{"compound": "near-interface Si dangling bond (back-bonds: 2 Si, 1 O) + Br, HfO2/SiO2/Si(001)", "system": "interface 4 (lower Si(001) face in contact with SiO2), 0.5 Å into the Si", "method": "r²SCAN", "remark": "one site in one model; the site was built around H, so may be tight; a lower structure may be missing; its depth differs with its charge; not checked against measurements", "passivation reaction energy (negative if exothermic) exchanging atoms with Br2 molecules (Fermi level at mid-gap of Si) [eV]": -2.70, "passivation reaction energy (negative if exothermic) from HBr, releasing 1/2 H2 (Fermi level at mid-gap of Si) [eV]": -2.16}